compound, symmetry, system, functional, IP [eV]
(100)-oriented Al2 As1 In3 Sb4 surface, "I-4m2, tetragonal", film 4.5 angstroms in thickness, PBEsol, 4.8
Nb1 O4 Rh1, -, "slab model of the (001) surface, ~13 Å thick, indexed on the ordered crystal's axes, outermost O replaced by Se", HSE06, 5.9
(100)-oriented Br1 I1 Pb1 surface, "Pnma, orthorhombic", film 8.7 angstroms in thickness, HSE06, 6.4
(010)-oriented As1 Ga3 P2 surface, "Cc, monoclinic", film 11.7 angstroms in thickness, PBEsol, 5.2
Hf1 Pt1 S6 Sn1, -, "Sb substituting for Pt (Sb_{Pt}) in a sheet, 1 out of 4", HSE06, 6.0
(100)-oriented Al2 S1 Se2 surface, "Imm2, orthorhombic", film 11.4 angstroms in thickness, HISS, 7.4
(100)-oriented Ca1 Mg1 Sb2 surface, "Pmmn, orthorhombic", film 8.7 angstroms in thickness, HSE06, 4.0
(11-20)-oriented Ca1 Si1 Zn1 surface, "P6_3/mmc, hexagonal", film 8.4 angstroms in thickness, r²SCAN, 3.8